Computed values

The reaction Ge-S + HF → Ge-F + H-S of one molecule with one Ge-S bond in amorphous phase of GeS<sub>2</sub> (product of attack on Ge with 4 S ligands, at one bond of length 2.25 Å selected for a low TS, leaving S attached to 2 Ge at 104° relative to the bond) was studied in r²SCAN+rVV10 (remark: a learned potential made the glass; other bonds change too), where its Ge–S distance (attacked atom to leaving atom) equals 3.78 Å, its interatomic distance from the attacked Ge center to the F of the reacting molecule equals 1.79 Å, its internuclear distance r from the transferred H to the F of the attacking molecule equals 1.62 Å and its separation between the departing sulfur and the hydrogen being transferred equals 1.37 Å.